Calculated properties

* AuC2Hf4S in P-6m2, hexagonal: MACE-MPA-0 (machine-learned potential) formation energy -1.07 eV per atom
* Ni2SiO4 in Fd-3m: GGA-PBEsol formation energy -1.55 eV per atom [experiment: formation enthalpy -328 kcal/mol, or -2.03 eV/atom (spinel, 298 K)]
* GeMg2Sb4Si in I-4, tetragonal: SG4 formation energy 0.03 eV per atom
* C3Ge2Si3 in Pm, monoclinic: rVV10 formation energy 0.30 eV per atom
* Ba3BeN2O in P4/mmm, tetragonal: r²SCAN formation energy -1.39 eV per atom
* O4PTa in Cm, monoclinic: GGA-PBEsol formation energy -2.16 eV per atom
* AlB2-type TaB2 in P6/mmm: r²SCAN formation energy -0.68 eV per atom [experiment: formation enthalpy -209.3 kJ/mol (hexagonal)]
* KSbS in P21/m: rSCAN (remark: doubtful: it includes the strain energy of another functional's geometry) formation energy -0.79 eV per atom
* La2PTe in R-3m, rhombohedral: SevenNet-l3i5 (machine-learned potential) formation energy -1.68 eV per atom
* AgCsK2O2 in I4/mmm, tetragonal: r²SCAN+D3(BJ) formation energy -1.11 eV per atom
* AsCa2CdSb in Cmc21, orthorhombic: optPBE-vdW formation energy -0.91 eV per atom
* Fe5Hf in F-43m, cubic: GGA-PBEsol formation energy -0.16 eV per atom
* ordered Ta0.5Nb1.5Au3 in Amm2, orthorhombic: PET-OMAD-S (machine-learned potential) formation energy -0.16 eV per atom
* Al2Ga3InN6 in C222, orthorhombic: optB88-vdW (remark: doubtful: it includes the strain energy of another functional's geometry) formation energy -0.83 eV per atom
* BeZn2HgTe4 in P-42m: r²SCAN+SOC formation energy -0.42 eV per atom
* Pb4SSe4Zn in Imm2, orthorhombic: r²SCAN formation energy -0.60 eV per atom
* Ag4Ga3InSb4 in Pm, monoclinic: GGA-PBEsol formation energy 0.06 eV per atom
* Bi2Cs2Ga2O in C2/m, monoclinic: r²SCAN+rVV10 formation energy -0.81 eV per atom
* AlCo3Ti2 in P4/mmm, tetragonal: RPA@PBEsol (remark: doubtful: it includes the strain energy of another functional's geometry) formation energy -0.41 eV per atom
* AsC2GaV4 in P-6m2, hexagonal: LAK (remark: doubtful: it includes the strain energy of another functional's geometry) formation energy -0.53 eV per atom
* Cr2FeIr9 in P-3m1, trigonal: BLYP (remark: doubtful: it includes the strain energy of another functional's geometry) formation energy -0.11 eV per atom
* Ga2Hf2VZn2Zr in C222, orthorhombic: WC (remark: doubtful: it includes the strain energy of another functional's geometry) formation energy -0.28 eV per atom
* HfW2SiC4 in P3m1: GGA-PBEsol formation energy 0.25 eV per atom
* B2NP in P-4m2, tetragonal: LAK formation energy -0.31 eV per atom